DFT results

tetragonal zircon BiVO4 in I41/amd
functional: r2SCAN+D4
net magnetization: 0.00 μB per atom

GeSi₄Se₆ in F-43m
functional: DFT-r2SCAN
r2SCAN electronic dielectric constant: 6.12

WSc₂B₆ in P6/mmm
functional: Boltzmann transport with scattering in proportion to the density of states (r2SCAN's bands fitted to HSE06's, with spin-orbit coupling)
Seebeck coefficient α (no doping, 600 K, 1/τ ∝ DOS): 8 μV K⁻¹
Seebeck coefficient at 600 K and an electron concentration of 10²⁰ cm⁻³ with a scattering rate proportional to the density of states: 8 μV K⁻¹
p-type Seebeck coefficient S (10²⁰ cm⁻³, 600 K, DOS-proportional scattering): 8 μV K⁻¹

Fe₂CoTe₃ in Pmmn
functional: DFT-r2SCAN
average volume per atom: 26.1 Å³ per atom

LiMgCr(PO4)2 in Cm
functional: r2SCAN+U
average volume per atom: 10.1 Å³ per atom

NiCo₂Fe₃Si₂ in P-4m2, double counting: fixed, bands: r2scan, kelvin: 600
functional: r2SCAN+DMFT at 600 K with a fixed double counting
relative change in ρ at one-tenth of the assumed scattering rate: 4 %
thermoelectric power factor S²σ of the paramagnetic phase at 600 K from DMFT: 5.5 μW/(cm K²)
electronic contribution to the thermal conductivity of the paramagnetic phase at 600 K (DMFT): 9.7 W m-1 K-1

Ti₂ScB₄C in R-3m
functional: DFT-r2SCAN
formation energy from the elements: -1.00 eV per atom

PbTi3O7 in I-4m2
functional: r2SCANh, of the electrons alone, at long wavelengths
birefringence: 0.122
n: 2.515

PtI2 in Cmce
functional: DFT-r2SCAN
calculated density: 6.79 g/cc
energy of cohesion: 2.91 eV per atom
lab value: PtI2 (P21/c): density 7.65 g/cm³; PtI2 (phase not stated): cohesive energy 2.87 eV per atom (heats of formation)

Ga₂ZnGeN₄(110) in Pc
functional: DFT-r2SCAN
remark: may be polar
surface energy per unit area: 1.81 J m-2

TiMg₂O₃ in P-3m1
functional: DFT-r2SCAN
Q_LSP (−ε′/ε″) at 555 nm: 0.00
reflectivity R(λ = 555 nm): 39 %

Ca4AgO5 in I4/m
functional: DFT-r2SCAN
plasma energy (minimum over polarisation directions): 0.90 eV
median-to-maximum ratio of the plasma frequencies along the three principal axes: 0.27
flat-surface absorptance averaged over the solar spectrum: 75 %
light transmittance τ_v of a layer of thickness 10 nm under daylight illumination: 81 %
Q_LSP (−ε′/ε″) at 633 nm: 0.00
reflectivity R(λ = 633 nm): 13 %

Co₂Ca in Fd-3m
functional: DFT-r2SCAN
computed electronic band gap: 0.00 eV

Be3SiAs2Se2 in Pmc21, bands: hse06, direction: fastest, kelvin: 300, field: 100, length: 50
functional: ensemble Monte Carlo (on r2SCAN's valleys corrected by HSE06)
remark: still rising where the simulation ends
peak electron drift velocity: 1.39 10⁷ cm/s

DyYNi3P3O in P4/nmm
functional: r2SCAN, with independent particles
k (film, λ = 193 nm): 1.36
real part of the film's complex refractive index at 193 nm: 2.27

ReV₁₁Si₄ in P-42m
functional: DFT-r2SCAN
average volume per atom: 12.8 Å³ per atom